When the V_O^{×} defect in MgZnO2 (P-4m2) (vs. pure elements, 32 atoms/cell) is calculated with revPBE (remark: doubtful: it includes the strain energy of another functional's geometry), the formation energy is 4.33 eV.
We ran PET-OMat-S (machine-learned potential) on a neutral Al-on-P antisite (site 1 of 2) in Al2AsP (P3m1) (32-atom cell, from the pure elements) and found that its formation energy is 3.83 eV.
We ran DFT-LDA on the V_P^{×} defect (site 7 of 8) in In2GaAlP4 (Cm) (vs. pure elements, 32 atoms/cell) (remark: doubtful: it includes the strain energy of another functional's geometry) and found that its formation energy is 2.44 eV.
When a neutral Ge-on-Si antisite (site 5 of 5) in GeSi5N8 (Pm) (28-atom cell, from the pure elements) is calculated with GGA-PBE, the formation energy is 2.67 eV.
We ran r2SCAN meta-GGA on the V_W^{×} defect in WAl5 (P6_322) (48-atom cell, W-rich growth conditions) (remark: doubtful) and found that its formation energy is 2.90 eV.
When a neutral Al vacancy in Ti3AlC (Pm-3m) (35-atom cell, from the pure elements) is calculated with GGA-PBEsol, the formation energy is 3.96 eV.
We ran r2SCAN meta-GGA on the V_N^{×} defect (next to 3 Hf and 3 Zr) in HfZrN2 (P-3m1) (vs. pure elements, 32 atoms/cell) and found that its formation energy is 3.93 eV.
When the V_Ni^{×} defect in CoNiSi4 (R-3m) (vs. pure elements, 24 atoms/cell) is calculated with r2SCAN meta-GGA (remark: doubtful: it includes the strain energy of another functional's geometry), the formation energy is 2.91 eV.
When a neutral Hf vacancy in HfNbSnS6 (P3m1) (36-atom cell, from the pure elements) is calculated with PET-MAD-S 1.6 (machine-learned potential) (remark: doubtful: it includes the strain energy of another functional's geometry), the formation energy is 9.49 eV.
We ran MACE-MPA-0 (machine-learned potential) on the V_Si^{×} defect (next to 1 C) in Si3C (R-3m) (32-atom cell, Si-rich growth conditions) and found that its formation energy is -0.25 eV.
We ran GGA-PBEsol on the Cd_i^{×} defect in wurtzite CdO (36-atom cell, Cd-rich growth conditions) and found that its formation energy is 1.25 eV.
When a neutral Pd vacancy in PdGa5 (I4/mcm) (24-atom cell, Pd-rich) is calculated with GGA-PBE (remark: doubtful: it includes the strain energy of another functional's geometry), the formation energy is 1.57 eV.